Simulation summary

With EAM (force field), we obtain for a (11-20) slab of FeCo7 (space group P-6m2) (3.7 Å slab) a surface energy of 2.25 J/m².
With DFT (PBEsol), we obtain for a (11-20) slab of Ca2AsI (space group R-3m) (6.5 Å slab) a surface energy of 0.77 J/m².